Task: estimate the hybrid DFT (HSE06) result for monoclinic CaBiO2Cl (P21/m, No. 11).
Answer: shortest distance between two atoms 2.068 Å

Q: What does hybrid DFT (HSE06) give for thortveitite-type Ca2As2O7 (C2/m, No. 12)?
A: The shortest distance between two atoms is 1.663 Å.

Q: What does DFT (r2SCAN) give for monoclinic KAuCl4 (P21/c, No. 14)?
A: The shortest distance between two atoms is 2.301 Å.

Q: What does DFT (r2SCAN) give for monoclinic HfNbNiSi2 (C2/m, No. 12)?
A: The shortest distance between two atoms is 2.230 Å.

Q: What does DFT (r2SCAN) give for monoclinic Pd4Au3Sn2 (C2/m, No. 12)?
A: The shortest distance between two atoms is 2.733 Å.

Task: estimate the DFT (PBEsol) result for monoclinic Au3InSbBi (P21/m, No. 11).
Answer: shortest distance between two atoms 2.744 Å

Q: What does hybrid DFT (HSE06) give for monoclinic MgHgS2 (Cm, No. 8)?
A: The shortest distance between two atoms is 2.448 Å.

Q: What does DFT (PBEsol) give for monoclinic AgTeSe4 (P2/c, No. 13)?
A: The shortest distance between two atoms is 2.358 Å.

Q: What does DFT (r2SCAN) give for Fe8Co2Si (C2/m)?
A: The shortest distance between two atoms is 2.432 Å.

Task: estimate the hybrid DFT (HSE06) result for monoclinic InGa2Al2P5 (Cm, No. 8).
Answer: shortest distance between two atoms 2.354 Å

Task: estimate the DFT (r2SCAN) result for monoclinic Fe5Rh (C2/m, No. 12).
Answer: shortest distance between two atoms 2.467 Å

Q: What does DFT (r2SCAN) give for monoclinic Ca2Hf3O8 (C2/m, No. 12)?
A: The shortest distance between two atoms is 2.022 Å.

Q: What does DFT (r2SCAN) give for tetragonal Mg2CdN2 (I4/mmm, No. 139) (remark: doubtful)?
A: The shortest distance between two atoms is 2.065 Å.

Task: estimate the hybrid DFT (HSE06) result for monoclinic Ga2Ti2O7 (P21/c, No. 14).
Answer: shortest distance between two atoms 1.739 Å

Task: estimate the DFT (r2SCAN) result for monoclinic Pt3Cu7 (C2/m, No. 12).
Answer: shortest distance between two atoms 2.553 Å

Q: What does hybrid DFT (HSE06) give for monoclinic Co2P2O7 (P21/c, No. 14) (remark: not the ground state)?
A: The shortest distance between two atoms is 1.520 Å.

Task: estimate the DFT (r2SCAN) result for NbWPd2Si2 (P21/m).
Answer: shortest distance between two atoms 2.368 Å

Task: estimate the DFT (r2SCAN) result for NbAs2 (C2/m).
Answer: shortest distance between two atoms 2.446 Å

Task: estimate the hybrid DFT (HSE06) result for monoclinic CuGeO3 (P21/c, No. 14).
Answer: shortest distance between two atoms 1.770 Å

Q: What does hybrid DFT (HSE06) give for KNaTl2O2 (Cm)?
A: The shortest distance between two atoms is 2.336 Å.

Q: What does hybrid DFT (HSE06) give for Ba2BiNbO6 (C2/m)?
A: The shortest distance between two atoms is 1.989 Å.

Task: estimate the hybrid DFT (HSE06) result for RbKSe5 (Cm).
Answer: shortest distance between two atoms 2.351 Å

Task: estimate the hybrid DFT (HSE06) result for monoclinic Sr2ZnNAs (P21/m, No. 11).
Answer: shortest distance between two atoms 1.918 Å

Q: What does DFT (r2SCAN) give for monoclinic Sc2FeSi2 (C2/m, No. 12)?
A: The shortest distance between two atoms is 2.250 Å.

Q: What does hybrid DFT (HSE06) give for monoclinic InAlTe3 (Cc, No. 9)?
A: The shortest distance between two atoms is 2.550 Å.

Q: What does hybrid DFT (HSE06) give for La2ScTiO6 (P21/c)?
A: The shortest distance between two atoms is 2.039 Å.

Task: estimate the DFT (PBEsol) result for monoclinic AgVF6 (C2/m, No. 12).
Answer: shortest distance between two atoms 1.790 Å

Task: estimate the DFT (r2SCAN) result for monoclinic Sc3SiSe (P21/m, No. 11).
Answer: shortest distance between two atoms 2.678 Å

Q: What does DFT (r2SCAN) give for monoclinic In6GaBi2 (C2/m, No. 12)?
A: The shortest distance between two atoms is 3.001 Å.

Task: estimate the DFT (r2SCAN) result for monoclinic MgRuO4 (P21/c, No. 14).
Answer: shortest distance between two atoms 1.832 Å

Q: What does hybrid DFT (HSE06) give for BaAgI3 (C2/m)?
A: The shortest distance between two atoms is 2.827 Å.

Q: What does DFT (r2SCAN) give for monoclinic Ta2S3 (P21/m, No. 11)?
A: The shortest distance between two atoms is 2.388 Å.